DFT results

Compound & Symmetry & System & Functional & Remark & Result \\
\hline
orthorhombic diantimony triselenide & - & substitutional As impurity at the Se site, 4c Wyckoff site, 5 Sb neighbors, mean distance 3.00 Å & HSE06 hybrid DFT & - & nearest-neighbour As–Se distance, charge state +5 2.38 angstrom; As off-site displacement, q = +5 2.17 angstrom; nearest-neighbour As–Sb distance, charge state -1 2.62 angstrom; As off-site displacement, q = -1 0.04 angstrom \\
β-Si3N4(0001) with 6.0 NH2 and 6.0 NH per nm² & - & band of the symmetric N-H stretch of NH2 bonded to Hf (the higher in wavenumber of 2 such; one mode per cell) at the reacting site after the step N-HfCl2(NH2)* + NH3 → N-HfCl(NH2)2* + HCl (earlier: HfCl4 binds at N-H and loses Cl as HCl, then NH3 replaces the grafted group's Cl with NH2, releasing HCl), 1.5 nm² cell & rev-vdW-DF2 & not checked against measurements; the product may have lower forms & integrated IR absorption intensity per cell, polarised along the surface normal 1.9 km/mol \\
titanium disilicide & Cmcm, no. 63 & diffusion of interstitial P, minimum-energy state with P replacing and expelling an Si atom, at the highest saddle for diffusion within the (010) plane, 4 Si and 1 Ti around P, displaced host Si & r2SCAN meta-GGA & rough, from a coarse k-mesh & relaxation volume ΔV$_{rel}$ 26.7 Å³ \\
amorphous Ga-Zn-O with Ga:Zn = 1:5 & - & O atom (bonded to 4 Zn; 3.74 Å from the defect) at interstitial H (charge -1; as a hydroxyl; nearest metals Zn at 2.5 Å, Zn at 2.5 Å, Zn at 2.6 Å, Zn at 2.6 Å and Zn at 2.9 Å) & r2SCAN meta-GGA & such values missed their lab check; a learned potential made the glass; it may ionize in a larger cell; metals trap two of the electrons, and in HSE06 such forms are almost never as stable as charge +1; includes a lasting rearrangement of the glass & electric quadrupole coupling constant C_Q of the O-17 nucleus -2.07 MHz; quadrupole asymmetry parameter η 0.52 \\
wurtzite AlN & P63mc & Be on Al's site next to Sc on Al's site, charge 0, spin 1/2, about C1 symmetry, nucleus: Sc with 4 N at 2.04 to 2.08 Å, part of the defect, 3.78 Å from the atom with the most spin & PBEsol on HSE06 geometries & transition-metal guests' couplings missed their lab check & isotropic component of the ⁴⁵Sc hyperfine interaction -0.07 MHz; axial ⁴⁵Sc HFC parameter b (A$_{∥}$ = A$_{iso}$ + 2b) 0.73 MHz \\
a-In–Ga–Zn–O with cation ratio In:Ga:Zn = 1:1:4 & - & Ga atom (bonded to 4 O; 3.04 Å from the defect) at an O vacancy (charge 0; the missing O was bonded to 2 In and 2 Zn; nearest metals In at 1.5 Å, Zn at 1.8 Å, Zn at 2.2 Å, Ga at 3.0 Å and In at 3.1 Å) & r2SCAN meta-GGA & not checked against measurements; a learned potential made the glass; with the core hole its sign may differ & ΔE$_{B}$(Ga 1s, initial state) with respect to the pristine-film Ga average 0.52 eV; Ga 1s binding energy shift in the initial-state approximation, relative to the same atom without the defect 0.57 eV \\
HfO2 & Pca21 & F on O's site next to Sc on Hf's site, in its lowest form at each charge & HSE06 hybrid DFT & not checked against measurements & P$_{min}$ (q = 0), lowest principal value of the elastic dipole tensor P$_{ij}$ (P > 0 for expansion) -1.9 eV; median of the three elastic dipole tensor eigenvalues for the defect with charge 0 (positive when the crystal tends to expand) 1.1 eV; maximum eigenvalue of the elastic dipole tensor P$_{ij}$ for q = 0 (positive = expansive) 2.5 eV \\
rhodium aluminide & Pm$\bar{3}$m, no. 221 & substitutional Ag impurity at the Al site & RPBE on r2SCAN geometries & not checked against measurements & solution energy of Ag relative to bulk Ag and bulk Al 2.22 eV \\
polar Pca2₁ Hf$_{0.25}$Zr$_{0.75}$O$_{2}$ containing La on 12.5% of cation sites together with compensating O-site vacancies on 3.12% of O sites & - & 0 GPa, Zr$_{21}$Hf$_{7}$La$_{4}$O$_{62}$ quasirandom supercell, single configuration, single domain, 1-axis on the long axis, 3-axis on the polarization vector as defined from cubic fluorite & HSE06 hybrid DFT & not checked against measurements; the polar phase is strongly distorted & piezoelectric strain constant d$_{33}$ -0.6 pm/V; piezoelectric strain constant d$_{31}$ -2.6 pm/V; piezoelectric strain constant d$_{32}$ -1.4 pm/V; piezoelectric strain constant d$_{15}$ -0.6 pm/V; piezoelectric strain constant d$_{24}$ 8.4 pm/V; effective d33,f of a film clamped by its substrate, along c -1.62 pm/V \\
reaction HfCp2(NH)Cl* → HfCp2(NH)* + Cl* on Hf/N-terminated HfN(100) & - & - & r2SCAN+rVV10//rev-vdW-DF2 & this method puts whole depositions too far uphill; an adsorbate's ring lies on the surface, and has nearly left its metal & Δ$_{r}$E for separately adsorbed species -0.60 eV \\
V_N near the interfaces of Si$_{3}$N$_{4}$ on polar-terminated Al$_{0.25}$Ga$_{0.75}$N & - & depth 1.4 Å in Al$_{0.25}$Ga$_{0.75}$N from interface 1 between metal-polar (0001) Al$_{0.25}$Ga$_{0.75}$N and Si$_{3}$N$_{4}$ & TASK & one site in one model; shallow levels aren't counted & lowest-energy charge state with the Fermi level at the Al$_{0.25}$Ga$_{0.75}$N valence band edge 3 e; most stable defect charge when the Fermi energy is at the bottom of the Al$_{0.25}$Ga$_{0.75}$N conduction band -1 e \\
F-43m phase of BP with C-for-B substitution at 3.12% of the B positions (doping level 1.3×10²¹ cm⁻³) & - & periodic dopants in charge state q = 0, undoped lattice parameters from r2SCAN, w/o SOC & LAK on r2SCAN geometries & not checked against measurements; the mass is rough, as the band is strongly mixed & doped-to-undoped band velocity ratio at the Fermi surface, corrected for supercell band folding 0.95 \\
unmodified tantalum (110) & - & ordered monolayer of the carboxylic acid C5H10O2 (R-COOH → RCOO* + ½ H2, R = butyl), grafting density 5.21 molecules/nm², 2 per simulation cell & BEEF-vdW on rev-vdW-DF2 geometries & this kind of calculation missed its lab check; such changes were mostly too negative; a carboxylate has bent over, and binds through its carbon too & work function change upon coating -1.20 eV \\
aqueous equilibrium [Zn(H2PO4)2(H2O)3] + H2PO4⁻ ⇌ [Zn(H2PO4)3(H2O)3]⁻ & - & ligand, in any protonation state: phosphate & ωB97M-V/C-PCM//B3LYP-D4 with no outer waters & the same calculation in ωB97M-V/SMD missed its lab check & log10 of the complex formation constant at 25 °C 6.0 \\
bimolecular gas-phase exchange AlH(C$_{2}$H$_{5}$)(CH$_{3}$) + Zn(C$_{2}$H$_{5}$)$_{2}$ → AlH(C$_{2}$H$_{5}$)$_{2}$ + Zn(C$_{2}$H$_{5}$)(CH$_{3}$) & - & - & ωB97X-D3(BJ) & - & interatomic distance R(Al-C) of the newly created bond in the first product 1.96 angstrom; MBO(Al–C) for the new bond in the first product 1.03; first product's Hirshfeld charge on aluminum 0.54 e; Zn-C distance (new bond, second product) 1.94 angstrom; Zn–C Mayer bond order in the second product (new bond) 1.01; Hirshfeld charge of the zinc atom in the second product 0.48 e \\
substitutional Ti at the Σ5(310)[001] symmetric tilt grain boundary in fcc Cu & - & GB coverage: 1 Ti/(0.20 nm²), loading: tension along the GB normal, T: 0 K, lateral lattice: fixed, bicrystal: 40 sites, min. width: 3.6 Å, GB spacing: 12 Å & r2SCAN meta-GGA & - & σ̄_lat at peak normal stress, tension positive 13.2 GPa; τ on the boundary plane at the highest normal stress 0.0 GPa \\
Ge substituting for Al near the a-Al$_{2}$O$_{3}$/a-InGa$_{3}$Zn$_{2}$O$_{8}$ interface & - & interface 1, depth 0.1 Å into a-InGa$_{3}$Zn$_{2}$O$_{8}$, 5 oxygen neighbors & r2SCAN meta-GGA & one site in one model; shallow levels aren't counted & most stable charge state over the full E$_{F}$ range of the a-InGa$_{3}$Zn$_{2}$O$_{8}$ bandgap 1 e \\
bare Al(111) & - & ordered monolayer of the amine C8H19N (R-NH2 → RNH2*, R = octyl), 4.15 molecules per nm², 2 per cell & optB88-vdW on rev-vdW-DF2 geometries & not checked against measurements; noisy by about 0.05 eV & work function of the bare surface 4.21 eV \\
H$_{2}$O(ads) → OH(ads) + H(ads) on Ti$_{5}$Si$_{3}$(0001) with mixed Si/Ti termination & - & - & harmonic transition-state theory on RPBE//rev-vdW-DF2 & the program warned about an electronic state & decadic logarithm of the forward rate coefficient in s⁻¹ at 200 °C 8.8; decadic logarithm of the forward rate coefficient in s⁻¹ at 300 °C 9.4; decadic logarithm of the forward rate coefficient in s⁻¹ at 400 °C 9.8; log10 of the backward rate constant in site⁻¹ s⁻¹ at 300 °C and unit coverages -11.4; log₁₀ of the surface reaction probability per collision from the gas phase at 300 °C -1.8 \\
Tl atom inserted into amorphous Al$_{2}$O$_{3}$ & - & charge q = +1, average of all cells & r2SCAN meta-GGA & a learned potential made the glass & q$_{Bader}$(Tl) at the migration saddle 0.66 e; net spin moment at the transition state of migration 0.0 μB; d$_{NN}$(Tl) at the migration transition state 2.36 angstrom; elastic strain energy of the glass network at the migration transition state 4.22 eV \\
fluorine ingress at the Co/Si-terminated (100) face of CoSi & - & 1.3 F atoms/nm², from the lowest-energy site within 2.15 Å below the surface to the lowest-energy site at a depth of 2.15–4.3 Å & r2SCAN+rVV10 on rescaled rev-vdW-DF2 geometries & not checked against measurements; the slab may have a lower magnetic state; the saddle leads to a state with a displaced host atom; not the effective barrier, as the route passes a lower minimum that would trap the atom & energy of the saddle point relative to the starting site, without zero-point energy 0.84 eV \\
gallium monophosphide & - & substitutional Zr impurity at the Ga site, overall spin moment 1 μB when the defect charge is 0, 2 μB when it is -1 & HSE06 hybrid DFT & - & (0/−) thermodynamic transition level above the valence band edge 1.97 eV; (0/−) thermodynamic transition level below the conduction band edge 0.28 eV \\
rutile titanium(IV) oxide & - & substitutional F impurity at the O site neighboring a substitutional F impurity at the O site, charge +1, spin 1/2, about C1 symmetry, nucleus: Ti with 6 O at 2.01 to 2.04 Å, with the most spin & DD-PBE0 on HSE06 geometries & this charge is never the stable one & spin density integrated over the atom's Voronoi cell 0.583 electrons \\
the gas-phase oxidative addition Ir(acac)(CO)2 + HBr → IrH(acac)Br(CO)2 & - & acac: acetylacetonate & PBE0-D3(BJ)//ωB97X-D3(BJ) & the same calculation in ωB97M-V missed its lab check on activation energies & activation enthalpy at 298 K relative to the separated reactants on the singlet surface 38.9 kJ/mol \\
a-SiO$_{2}$ carrying 2.1 trimethylsilyloxy groups and 2.1 OH per square nanometre & - & O atom (in C2H4O; bonded to C, and to Si of the surface) of reacted MeCHO (turned into C3H7O (with CH3 from the slab, on Si)), at a coverage of 0.69/nm² & r2SCAN+rVV10 & one small patch, and a learned potential made the glass; the surface is metastable, as it has a lower form; other products may be lower & O–C bond length 1.44 angstrom; O–Si(surf) bond length 1.64 angstrom; height h above the top non-H atom of the adsorbate-free slab -0.4 angstrom \\
luzonite Ga$_{3}$AlAs$_{4}$ & P$\bar{4}$3m, no. 215 & substitutional Pd impurity at the Ga site, chemically ordered alloy & HSE06 hybrid DFT & - & ZPL energy for electron capture by the 0 charge state 1.03 eV \\
the reaction Ir(acac)3* → Ir(acac)2* + acac* on Ir(100) & - & acac: acetylacetonate & harmonic transition-state theory on optB88-vdW//rev-vdW-DF2 & the same calculation in rev-vdW-DF2 missed its lab check on barriers; DFT didn't follow the whole path & decadic logarithm of the forward rate coefficient in s⁻¹ at 200 °C -4.3; decadic logarithm of the forward rate coefficient in s⁻¹ at 300 °C -1.3; decadic logarithm of the forward rate coefficient in s⁻¹ at 400 °C 0.8; log10 of the backward rate constant in site⁻¹ s⁻¹ at 300 °C and unit coverages -20.0; log₁₀ of the surface reaction probability per collision from the gas phase at 300 °C 0.0 \\
Mo(acac)3 on the B-covered Mo(110) surface (B coverage 24.0 nm⁻²) & - & 1.75 nm² cell, acac: acetylacetonate & RPBE//rev-vdW-DF2 & the same calculation in rev-vdW-DF2 missed its lab check on clean surfaces; the search may have missed a lower arrangement of the layer; it binds differently on the clean surface & adsorption energy relative to that on the clean surface (positive = destabilized) 2.48 eV \\
argutite (germanium(IV) oxide) & - & substitutional Zn impurity at the Ge site, charge +1, spin 3/2, about C2h symmetry, nucleus: O with 3 Ge at 1.88 to 1.90 Å, 4.8 Å from the atom with the most spin, mean of 2 alike & DD-PBE0 on HSE06 geometries & - & isotropic hyperfine interaction with the oxygen-17 nucleus -0.86 MHz; anisotropic part b of the ¹⁷O hyperfine interaction (A∥ = a$_{iso}$ + 2b) -1.76 MHz; ¹⁷O quadrupole coupling constant 8.13 MHz; spin density integrated over the atom's Voronoi cell 0.028 electrons \\
bare Rh(111) & - & ordered monolayer of the phosphonic acid C11H23O3P (R-PO(OH)2 → RPO3H* + ½ H2, R = undec-10-enyl), 4.6 molecules per nm², 2 per cell & rev-vdW-DF2 & not checked against measurements & grafting energy per molecule from the vapour onto the ungrafted surface (favourable when negative) -2.25 eV; area-normalised energy of reaction between the uncoated substrate and the vapour (negative when exothermic) -10.3 eV/nm²; work function of the bare surface 5.46 eV \\
a-In–Ga–Zn–O with cation ratio In:Ga:Zn = 5:1:3 & - & O atom (bonded to 3 In and 1 Ga at 2.14 to 2.22 Å), quenched, defect-free, sample ID 6 & r2SCAN with semicore states & such values missed their lab check; a learned potential made the glass; the sign means little, as η is near 1 & electric quadrupole coupling constant C_Q of the O-17 nucleus 1.77 MHz \\
reaction Ru(C2H5)Cp(CO)2* → Ru(C2H5)(CO)2* + (Cp)* on Ru(10-15) precovered with 1.8 (Cp) per nm² & - & in-plane cell area 1.69 nm² & harmonic transition-state theory on optB88-vdW//rev-vdW-DF2 & the same calculation in rev-vdW-DF2 missed its lab check on clean surfaces' barriers; the barrier may be far too high, as the path may not begin at the reactant's lowest pose; DFT didn't follow the whole path; may be too fast, as any rise to the separated fragments isn't counted & decadic logarithm of the forward rate coefficient in s⁻¹ at 200 °C -3.2; decadic logarithm of the forward rate coefficient in s⁻¹ at 300 °C -0.7; decadic logarithm of the forward rate coefficient in s⁻¹ at 400 °C 1.1; log10(reaction probability per collision from the gas) at 300 °C, site blocking by the layer ignored 0.0 \\